[PBEsol] rhombohedral CoNi2Cu (11-20) surface (R-3m, rhombohedral), 3.7 Å thick: work function = 4.54 eV